Relaxed structures from a DFT study of Cd on B's site at the B core of the 30° Shockley partial in BAs (F-43m)

They can include metastable forms and reference structures, such as a clean host or a free molecule. Learned potentials proposed many of the starting structures, and made any amorphous part.

The defect in the dipole's cell (As288B287Cd, charge -1), relaxed in r2SCAN:
576
Lattice="18.0959 -16.6167 0.8433 17.1672 16.6167 -0.6945 0 0 13.5337" pbc="T T T"
As 10.555 7.954 -0.274
B 12.535 8.635 -0.171
B 24.257 8.642 -0.207
As 12.554 10.719 -0.153
B 14.581 3.102 -0.059
As 14.531 5.172 -0.116
As 20.4 5.176 -0.092
B 16.486 5.862 -0.092
B 22.338 5.875 -0.135
As 16.468 7.934 -0.105
As 22.319 7.937 -0.144
B 18.423 8.623 -0.099
As 18.429 10.694 -0.075
B 14.531 11.396 -0.084
B 20.381 11.382 -0.093
As 18.51 2.411 -0.022
B 20.445 3.108 -0.047
As 14.577 13.474 -0.012
As 20.409 13.453 -0.037
B 16.552 14.164 0.01
B 12.799 0.334 0.076
B 18.591 0.34 0.063
As 10.906 -0.385 0.152
As 26.336 -3.126 0.287
B 10.939 -2.468 0.257
B 9.051 -5.298 0.405
B 26.603 -5.182 0.427
As 9.053 -3.279 0.399
As 7.09 -5.933 0.502
B 5.18 -2.473 0.611
As 5.228 -0.371 0.744
Cd 28.585 -2.361 0.753
B 3.346 0.351 0.831
As 34.775 -0.356 0.979
B 32.859 0.353 1.031
As 3.546 2.434 1.01
B 5.551 3.111 1.083
As 5.592 5.189 1.155
As 28.904 -0.024 1.271
B 29.12 3.211 1.317
As 29.14 5.253 1.336
B 7.58 5.854 1.317
B 9.567 8.671 1.379
As 9.649 2.366 1.497
As 27.16 2.589 1.516
As 11.566 5.17 1.491
As 23.323 5.195 1.544
B 25.25 5.922 1.452
As 13.522 7.936 1.54
As 25.238 7.967 1.456
As 21.436 2.419 1.644
B 11.609 3.092 1.561
B 23.362 3.128 1.584
As 17.473 5.172 1.609
B 13.534 5.861 1.555
B 19.42 5.863 1.6
As 19.399 7.93 1.588
B 15.487 8.626 1.584
B 21.345 8.62 1.56
As 15.501 10.702 1.61
As 21.344 10.683 1.579
B 17.464 11.391 1.628
As 8.095 -0.562 1.749
As 25.42 -0.288 1.74
B 21.53 0.348 1.723
As 15.577 2.409 1.659
B 17.521 3.102 1.657
As 17.508 13.467 1.693
B 19.464 14.161 1.681
As 13.747 -0.361 1.802
As 19.598 -0.35 1.756
B 9.905 0.315 1.809
B 15.678 0.34 1.767
As 15.788 -14.166 1.864
B 17.748 -13.472 1.851
As 17.796 -11.399 1.911
B 19.757 -10.714 1.925
As 19.773 -8.638 1.949
B 15.865 -7.938 1.948
As 15.847 -5.873 1.934
B 17.792 -5.183 1.92
As 17.744 -3.113 1.869
B 13.836 -2.431 1.885
B 19.684 -2.421 1.865
B 13.917 -10.684 1.966
As 13.919 -8.626 1.981
B 21.735 -7.955 1.988
As 21.726 -5.875 1.969
B 11.944 -5.206 1.993
B 23.686 -5.177 2.025
As 11.912 -3.141 1.951
As 23.61 -3.09 1.976
B 25.541 -2.369 1.988
As 25.691 -8.663 2.132
B 10.021 -7.973 2.084
As 10.014 -5.926 2.089
B 8.071 -2.567 2.081
As 27.679 -5.838 2.186
B 6.12 -5.252 2.217
B 27.158 0.66 2.2
As 6.133 -3.2 2.253
B 29.704 -5.226 2.414
B 6.348 0.318 2.413
As 2.388 -0.361 2.507
B 31.787 -2.446 2.587
B 0.471 0.349 2.557
As 29.874 -3.186 2.657
As 31.913 -0.343 2.721
B 30.069 0.448 2.846
As 6.555 2.386 2.768
As 30.101 2.521 2.974
B 28.167 5.94 3.05
B 8.578 3.028 3.092
As 8.579 5.137 3.054
B 10.555 5.852 3.146
As 10.558 7.949 3.111
B 26.196 3.329 3.168
As 26.2 5.321 3.153
B 22.345 5.874 3.247
As 22.323 7.936 3.239
B 12.545 8.603 3.234
B 24.266 8.632 3.178
As 12.621 2.401 3.303
As 24.327 2.463 3.282
B 14.576 3.098 3.326
B 20.452 3.106 3.334
As 14.528 5.169 3.268
As 20.405 5.175 3.29
B 16.485 5.861 3.291
As 16.469 7.933 3.278
B 18.425 8.623 3.284
As 12.561 10.676 3.255
As 18.434 10.695 3.308
B 14.535 11.392 3.311
B 20.388 11.385 3.289
As 20.424 13.458 3.343
B 18.613 0.341 3.442
B 24.367 0.367 3.378
As 18.517 2.412 3.36
As 14.628 13.475 3.407
B 16.582 14.165 3.424
As 18.702 -14.175 3.53
B 16.757 -2.423 3.55
As 16.68 -0.353 3.463
As 22.475 -0.336 3.453
B 12.741 0.333 3.479
B 20.678 -13.477 3.552
B 14.865 -13.431 3.591
As 14.89 -11.374 3.638
As 20.732 -11.404 3.618
B 16.836 -10.693 3.615
As 16.843 -8.627 3.636
B 18.794 -7.942 3.637
As 18.778 -5.873 3.622
B 14.866 -5.186 3.626
B 20.729 -5.184 3.641
As 14.823 -3.119 3.578
As 20.668 -3.112 3.591
B 10.925 -2.456 3.644
B 22.599 -2.409 3.614
As 10.809 -0.392 3.556
B 22.708 -10.723 3.677
As 22.731 -8.639 3.696
B 12.943 -7.942 3.686
As 12.929 -5.883 3.674
As 24.712 -5.852 3.749
As 11.002 -8.638 3.753
B 24.705 -7.95 3.789
B 9.027 -5.234 3.794
B 26.692 -5.134 3.836
As 9.015 -3.168 3.791
As 26.719 -3.029 3.761
As 7.089 -5.93 3.886
B 5.211 -2.477 3.991
B 27.23 0.599 4.014
As 5.344 -0.39 4.102
B 28.78 -2.391 4.188
B 3.418 0.342 4.186
As 34.763 -0.354 4.394
As 28.995 -0.297 4.432
B 32.844 0.359 4.445
As 3.56 2.429 4.384
B 5.558 3.106 4.455
As 5.599 5.188 4.533
As 27.215 2.543 4.736
B 29.135 3.232 4.676
As 29.142 5.264 4.716
B 7.583 5.854 4.697
B 9.569 8.662 4.767
As 9.623 2.355 4.887
B 11.596 3.08 4.947
As 11.561 5.161 4.877
As 23.319 5.199 4.938
B 13.535 5.844 4.946
B 25.245 5.934 4.873
As 13.527 7.916 4.928
As 25.235 7.975 4.865
B 21.345 8.618 4.942
As 25.525 -0.274 5.003
As 15.581 2.407 5.038
As 21.43 2.422 5.038
B 17.523 3.101 5.038
B 23.354 3.131 4.977
As 17.475 5.17 4.99
B 19.421 5.862 4.981
As 19.4 7.928 4.97
B 15.491 8.618 4.969
As 15.508 10.694 4.994
As 21.343 10.679 4.963
B 17.472 11.387 5.013
B 15.688 0.338 5.135
B 21.512 0.35 5.132
As 17.535 13.463 5.082
B 19.485 14.16 5.067
B 17.751 -13.468 5.242
As 13.764 -0.36 5.165
As 19.586 -0.349 5.16
B 9.797 0.301 5.247
As 15.793 -14.164 5.258
As 17.797 -11.396 5.296
B 13.919 -10.681 5.348
B 19.759 -10.708 5.311
As 19.778 -8.633 5.332
B 15.865 -7.937 5.332
As 15.846 -5.873 5.32
As 21.738 -5.865 5.349
B 17.79 -5.183 5.305
As 11.915 -3.141 5.326
As 17.738 -3.113 5.258
As 23.676 -3.078 5.326
B 13.837 -2.431 5.262
B 19.675 -2.421 5.256
As 13.92 -8.625 5.366
B 21.743 -7.945 5.371
B 11.945 -5.207 5.371
B 23.704 -5.165 5.404
B 25.651 -2.345 5.352
As 25.696 -8.661 5.515
B 10.021 -7.972 5.459
As 10.016 -5.927 5.454
B 8.046 -2.56 5.548
As 27.679 -5.852 5.58
B 6.116 -5.258 5.605
As 6.122 -3.209 5.652
B 29.666 -5.193 5.763
As 29.7 -3.097 5.875
B 31.707 -2.431 5.928
As 8.036 -0.557 5.912
As 2.423 -0.361 5.87
B 6.236 0.336 5.854
B 0.507 0.352 5.924
As 31.811 -0.336 6.12
B 29.856 0.392 6.216
As 6.53 2.398 6.162
As 30.033 2.476 6.334
As 8.574 5.139 6.439
B 28.17 5.926 6.433
B 8.568 3.034 6.479
B 26.269 3.129 6.525
As 26.239 5.211 6.522
B 10.555 5.849 6.53
As 10.556 7.946 6.492
B 22.337 5.877 6.633
As 22.319 7.938 6.624
B 12.536 8.622 6.593
B 24.256 8.645 6.565
As 12.551 10.709 6.613
B 24.512 0.38 6.733
As 12.631 2.4 6.682
As 18.508 2.412 6.745
As 24.35 2.442 6.656
B 14.584 3.093 6.707
B 20.443 3.11 6.72
As 14.536 5.158 6.65
As 20.399 5.177 6.675
B 16.489 5.857 6.674
As 16.473 7.928 6.662
B 18.428 8.619 6.668
As 18.436 10.69 6.692
B 14.531 11.394 6.682
B 20.387 11.381 6.674
As 20.424 13.452 6.73
As 22.557 -0.337 6.813
B 12.799 0.332 6.842
B 18.589 0.341 6.829
As 14.586 13.474 6.755
B 16.564 14.166 6.779
As 18.717 -14.174 6.911
B 20.689 -13.477 6.931
B 16.743 -2.424 6.933
As 10.906 -0.386 6.919
As 16.659 -0.353 6.851
B 14.828 -13.464 6.973
As 14.872 -11.393 7.021
As 20.737 -11.404 6.998
B 16.826 -10.705 6.998
As 16.839 -8.634 7.018
B 18.793 -7.945 7.019
As 18.781 -5.873 7.003
B 14.859 -5.187 7.01
B 20.736 -5.182 7.02
As 14.812 -3.119 6.963
As 20.693 -3.108 6.96
B 10.939 -2.469 7.024
B 22.65 -2.409 6.975
B 22.712 -10.726 7.058
As 10.994 -8.639 7.139
As 22.733 -8.64 7.078
B 12.938 -7.946 7.07
As 12.921 -5.885 7.058
As 24.709 -5.852 7.133
B 24.706 -7.952 7.171
B 9.051 -5.297 7.173
B 26.683 -5.132 7.222
As 9.054 -3.278 7.167
As 26.688 -3.017 7.166
As 7.09 -5.931 7.272
B 5.19 -2.473 7.378
B 28.715 -2.379 7.536
As 5.231 -0.371 7.512
B 3.349 0.353 7.599
As 34.778 -0.354 7.746
B 32.86 0.355 7.796
As 3.549 2.436 7.777
B 5.553 3.112 7.849
As 28.86 -0.298 7.938
As 5.595 5.19 7.921
B 29.115 3.189 8.077
As 29.136 5.239 8.101
B 7.58 5.853 8.082
B 9.567 8.656 8.147
B 25.25 5.917 8.221
As 25.238 7.965 8.226
As 9.649 2.364 8.264
As 27.182 2.522 8.266
B 11.609 3.088 8.328
As 11.567 5.165 8.257
As 23.321 5.194 8.311
B 13.538 5.847 8.315
As 13.529 7.916 8.292
B 15.49 8.62 8.346
B 21.346 8.62 8.328
As 21.346 10.682 8.347
As 15.577 2.407 8.427
As 21.433 2.42 8.41
B 17.521 3.101 8.425
B 23.359 3.128 8.351
As 17.473 5.17 8.377
B 19.42 5.862 8.368
As 19.4 7.929 8.357
As 15.506 10.697 8.371
B 17.47 11.389 8.391
As 17.527 13.465 8.449
B 19.477 14.16 8.441
As 8.096 -0.562 8.517
As 19.593 -0.35 8.52
As 25.397 -0.298 8.514
B 15.677 0.339 8.535
B 21.525 0.349 8.487
As 15.794 -14.171 8.631
B 17.752 -13.472 8.618
As 17.737 -3.115 8.63
B 19.674 -2.423 8.62
As 13.747 -0.361 8.569
B 9.906 0.314 8.576
As 17.796 -11.401 8.677
B 13.912 -10.694 8.733
B 19.759 -10.713 8.692
As 13.916 -8.633 8.748
As 19.775 -8.638 8.714
B 15.861 -7.943 8.714
As 15.844 -5.876 8.7
As 21.73 -5.873 8.732
B 17.788 -5.185 8.684
As 11.911 -3.141 8.719
As 23.654 -3.095 8.714
B 13.834 -2.431 8.653
B 21.739 -7.952 8.753
B 11.943 -5.206 8.761
B 23.693 -5.176 8.789
B 25.615 -2.365 8.768
As 25.694 -8.663 8.898
B 10.019 -7.97 8.853
As 10.013 -5.924 8.857
B 8.073 -2.567 8.85
B 27.168 0.563 8.948
As 27.677 -5.86 8.958
B 6.12 -5.25 8.986
As 6.136 -3.199 9.023
B 29.669 -5.205 9.132
As 29.704 -3.115 9.179
B 6.35 0.317 9.181
B 31.721 -2.443 9.294
As 2.389 -0.362 9.272
B 0.47 0.35 9.323
As 31.905 -0.355 9.474
As 6.555 2.385 9.535
B 30.025 0.347 9.568
As 30.08 2.454 9.709
As 8.578 5.134 9.82
B 28.164 5.932 9.81
B 8.577 3.027 9.858
B 26.209 3.282 9.92
As 26.206 5.289 9.909
B 10.554 5.847 9.912
As 10.556 7.942 9.874
B 24.265 8.632 9.944
As 24.323 2.455 10.045
As 14.528 5.169 10.035
B 22.344 5.873 10.015
As 16.469 7.933 10.045
As 22.322 7.936 10.007
B 12.544 8.596 9.956
As 12.564 10.66 9.971
B 24.351 0.365 10.15
As 12.62 2.401 10.07
As 18.516 2.411 10.127
B 14.576 3.098 10.094
B 20.451 3.106 10.102
As 20.405 5.175 10.058
B 16.485 5.861 10.058
B 18.425 8.623 10.051
As 18.434 10.695 10.074
B 14.533 11.388 10.062
B 20.388 11.385 10.056
As 14.617 13.473 10.123
As 20.425 13.458 10.109
B 16.578 14.163 10.148
As 16.679 -0.353 10.231
As 22.463 -0.34 10.214
B 12.741 0.333 10.247
B 18.611 0.341 10.208
As 18.704 -14.176 10.296
B 20.679 -13.478 10.318
As 14.822 -3.12 10.345
As 20.657 -3.117 10.33
B 16.756 -2.424 10.315
B 22.584 -2.416 10.339
As 10.809 -0.392 10.324
B 14.849 -13.463 10.351
As 14.878 -11.395 10.403
As 20.731 -11.406 10.384
B 16.827 -10.706 10.38
B 22.707 -10.727 10.443
As 16.837 -8.637 10.401
B 18.789 -7.949 10.401
As 12.928 -5.886 10.44
As 18.773 -5.879 10.385
B 14.865 -5.188 10.392
B 20.722 -5.19 10.4
B 10.925 -2.456 10.412
As 11 -8.644 10.517
As 22.727 -8.644 10.462
B 12.941 -7.946 10.451
As 24.702 -5.863 10.514
As 26.685 -3.043 10.541
B 24.701 -7.958 10.555
B 9.027 -5.233 10.562
B 26.68 -5.148 10.598
As 9.016 -3.168 10.56
As 7.089 -5.929 10.654
B 5.211 -2.477 10.759
B 28.76 -2.414 10.844
B 27.229 0.546 10.773
As 5.343 -0.39 10.87
B 3.416 0.341 10.952
As 34.754 -0.359 11.152
As 28.99 -0.334 11.215
B 32.829 0.35 11.213
As 3.558 2.427 11.151
B 5.556 3.103 11.221
As 5.595 5.183 11.299
B 29.131 3.208 11.418
As 27.214 2.504 11.501
As 29.139 5.249 11.469
B 7.58 5.849 11.462
B 9.563 8.658 11.529
As 11.56 5.164 11.644
B 25.248 5.922 11.628
As 25.237 7.967 11.625
As 9.622 2.356 11.654
B 11.596 3.082 11.714
B 23.354 3.129 11.742
As 23.32 5.195 11.703
B 13.531 5.856 11.707
B 19.42 5.862 11.749
As 13.521 7.933 11.685
As 19.398 7.93 11.738
B 15.487 8.623 11.732
B 21.343 8.618 11.71
As 21.341 10.68 11.731
As 25.498 -0.298 11.765
As 15.58 2.41 11.807
As 21.43 2.42 11.803
B 17.523 3.102 11.806
As 17.473 5.172 11.759
As 15.503 10.7 11.756
B 17.467 11.389 11.775
As 17.514 13.464 11.835
B 19.471 14.159 11.827
As 13.764 -0.36 11.933
As 19.585 -0.351 11.926
B 15.688 0.34 11.904
B 21.51 0.347 11.898
As 15.787 -14.172 12.021
B 17.746 -13.474 12.006
As 17.741 -3.115 12.02
As 23.589 -3.098 12.047
B 13.839 -2.431 12.03
B 19.679 -2.423 12.013
B 9.797 0.302 12.014
As 17.792 -11.402 12.062
B 13.915 -10.689 12.111
B 19.754 -10.714 12.076
As 13.918 -8.63 12.13
As 19.77 -8.641 12.098
B 21.732 -7.958 12.136
B 15.863 -7.941 12.098
As 15.845 -5.875 12.085
As 21.72 -5.88 12.112
B 11.946 -5.208 12.138
B 17.79 -5.185 12.07
As 11.916 -3.142 12.094
B 25.507 -2.383 12.063
B 10.021 -7.975 12.223
As 10.016 -5.929 12.22
B 23.676 -5.185 12.162
As 25.689 -8.67 12.282
As 27.67 -5.86 12.338
B 8.045 -2.56 12.317
B 6.114 -5.257 12.372
As 6.119 -3.209 12.421
As 29.827 -3.233 12.388
B 29.694 -5.26 12.468
B 31.741 -2.453 12.644
As 2.417 -0.363 12.634
B 6.234 0.336 12.621
As 8.035 -0.557 12.68
B 0.499 0.347 12.688
As 31.799 -0.346 12.889
As 6.529 2.398 12.93
B 29.866 0.442 12.999
As 30.048 2.508 13.085
B 8.567 3.035 13.246
As 8.574 5.141 13.207
B 28.173 5.92 13.193
B 26.264 3.135 13.289
As 26.239 5.212 13.28
B 10.553 5.855 13.298
As 12.63 2.403 13.449
As 24.349 2.44 13.421
B 24.513 0.378 13.502
As 16.662 -0.353 13.618
As 22.556 -0.339 13.58
As 18.71 -14.179 13.676
B 20.681 -13.484 13.697
B 14.837 -13.447 13.735
As 14.818 -3.119 13.73
As 20.683 -3.109 13.728
B 16.751 -2.424 13.7
B 22.631 -2.411 13.739
As 14.877 -11.384 13.788
As 20.728 -11.414 13.764
B 16.828 -10.7 13.765
B 22.7 -10.741 13.825
As 22.714 -8.664 13.844
As 16.84 -8.631 13.785
B 12.939 -7.947 13.835
B 18.793 -7.945 13.786
As 12.923 -5.886 13.824
As 18.78 -5.873 13.771
B 14.861 -5.187 13.777
B 20.733 -5.184 13.788
As 10.996 -8.643 13.901
B 24.675 -7.988 13.938
As 24.666 -5.91 13.897
